Computed values

atomic H adsorbed on bare IrO2(110), coverage 0.83 per nm² by r2SCAN+rVV10 (remark: the thin slab distorts) → net Bader charge on the adsorbate 0.59 e, work function change on adsorption -0.46 eV, magnitude of the adsorbate's Hirshfeld spin moment 0.00 μB
amorphous Ga-Zn oxide (Ga:Zn = 1:5), Zn atom (bonded to 3 O; 3.43 Å from the defect) at interstitial H (charge -1; as H on metal; nearest metals Zn at 1.7 Å, Zn at 1.8 Å, Zn at 2.6 Å, Zn at 3.3 Å and Zn at 3.3 Å) by HSE06 on r2SCAN geometries (remark: such values missed their lab check; a learned potential made the glass; usually not the lowest form at this charge) → quadrupole coupling C_Q of ⁶⁷Zn 59.5 MHz
isolated neutral Fe–In atom pair, state: lowest found, energy reference: free atoms by scalar-relativistic ωB97M-V (remark: not checked against measurements) → interaction energy (2.2 Å apart) -0.177 eV, interaction energy (2.4 Å apart) -0.752 eV
monoclinic HfO2, H_{i}–F_{i} center, total magnetic moment 1 μB for q = +1 and 0 μB for q = 0 by HSE → transition level above valence band (+1/0) 0.95 eV, transition level below conduction band (+1/0) 4.77 eV
W substituting for Zr in free-standing monolayer 1T-ZrSe2 by HSE (remark: r2SCAN+rVV10 and HSE06 give different structures; such sites, shapes and spins missed their lab check) → distance from the W atom to its nearest neighbour, Se (charge +1) 2.36 Å, Bader charge of the W atom (charge +1) 1.54 e
the gas-phase reaction SiCl3(OtBu) → SiCl3(OH) + Me2C=CH2 by ωB97M-V//PBE0-D3(BJ) (remark: not checked against measurements) → activation enthalpy at 298 K (one step) 190.3 kJ/mol, Gibbs energy of activation at 298 K and 1 bar (one step) 185 kJ/mol, Gibbs energy of activation at 500 K and 1 bar (one step) 182 kJ/mol, Gibbs energy of activation at 700 K and 1 bar (one step) 180 kJ/mol
bare Cu(111), reaction Ru(dmbd)(CO)3 → Ru(dmbd)(CO)2* + CO* (Ru(dmbd)(CO)3 = tricarbonyl(2,3-dimethylbutadiene)ruthenium) at a full inhibitor layer of acetic acid (bound by AcOH → C2H3O2* + ½ H2; 6.7 per nm²), 1.48 nm² cell, gas at 10 Pa by transition-state theory on optB88-vdW//r2SCAN+rVV10 (remark: not checked against measurements; a higher saddle may lie on the way; a surface atom is drawn up, over an unknown barrier; from a constrained structure, not a true saddle; with estimated vibrations) → log10 of the rate constant of the reaction from the adsorbed state in s⁻¹ (250 °C) -8.1
the reaction SiHBr3* → SiBr3* + H* on Si-terminated hexagonal MoSi2(10-11) by optB88-vdW//rev-vdW-DF2 (remark: not checked against measurements; the surface itself rearranges) → reaction energy (each species adsorbed separately) -0.73 eV
the aqueous cleavage of the Ge-Ge bond of Ge(GeH3)2F-GeH3 (a cluster model of germanium) by F⁻, 3 further explicit waters, etchant at 1 mol/L, associative path by LC-ωPBE-D3(BJ)/SMD//B3LYP-D4 (remark: this method missed its lab check) → Gibbs energy of the reactant complex relative to the separated reactants (25 °C) 37.0 kJ/mol, Gibbs energy of the first intermediate relative to the separated reactants (adduct, 25 °C) 17.5 kJ/mol, Gibbs energy of the second intermediate relative to the separated reactants (with the bond broken and a new group on the center, 25 °C) 137.9 kJ/mol, Gibbs energy of the third transition state relative to the separated reactants (H transfer, 25 °C) 148.0 kJ/mol, Gibbs energy of the product complex relative to the separated reactants (25 °C) 32.2 kJ/mol
the second intermediate in the aqueous cleavage of the Si-O bond of Si(CH3)(OH)2-OSiH3 (a cluster model of a low-k organosilicate) by HF with H3PO4, 3 further explicit waters, etchant at 1 mol/L, its parts already together, associative path; at this point: adduct by B3LYP-D4/C-PCM → Si-O distance (bond to the leaving group) 2.005 Å, Si-F distance (new bond) 1.695 Å, angle between the new bond and the bond to the leaving group 173 degrees
pseudomorphic Ag/ML-WSe2, where ML denotes a single layer of WSe2 by r2SCAN+rVV10 (remark: this method missed its lab check on wetting) → energy per atom to add monolayer 1 from the unstrained bulk metal (negative if it wets) 1.18 eV, energy per atom to add monolayer 2 from the unstrained bulk metal 0.23 eV, energy per atom to add monolayer 3 from the unstrained bulk metal 0.07 eV, change in surface energy from the first monolayer, against the bulk metal 2.01 J/m², binding energy per atom of the first monolayer against free atoms (positive if bound) 1.99 eV
gaseous Ru(acac)2(CO)2, 10 Pa in 100 Pa of N2, acac: acetylacetonate by unimolecular rate theory on ωB97M-V//PBE0-D3(BJ) (remark: this method missed its lab check on main-group rates) → log10 of an upper bound on the total one-step unimolecular decomposition rate in s⁻¹ (100 °C) -3.9, log10 of an upper bound on the total one-step unimolecular decomposition rate in s⁻¹ (200 °C) 0.8, log10 of an upper bound on the total one-step unimolecular decomposition rate in s⁻¹ (300 °C) 3.8, log10 of an upper bound on the total one-step unimolecular decomposition rate in s⁻¹ (400 °C) 5.8, temperature at which an upper bound on the total one-step unimolecular decomposition rate reaches 0.01 s⁻¹ 135 °C